Computed values

At the r2SCAN meta-GGA level, a Zn atom (bonded to 4 O; 2.96 Å from the defect) at interstitial H (charge -1; as H on metal; nearest metals Ga at 1.5 Å, Ga at 2.8 Å, Zn at 3.0 Å, Ga at 3.1 Å and Zn at 3.7 Å) in low-density non-crystalline InGaZnO4 (mass density 5.24 g/cm³) (remark: such values missed their lab check; a learned potential made the glass; usually not the lowest form at this charge) shows a ⁶⁷Zn quadrupolar coupling constant C_Q of 32.3 MHz and an EFG tensor asymmetry of 0.24.